Compound; Symmetry; Case; Method; Work function φ [eV]
HfZrS2Te2; P2/m; nanosheet, 2L; r²SCAN+D3(BJ); 5.11
RuRhNi2; I-4m2; (100) facet, 7.2-Å-thick slab; HSE06; 5.09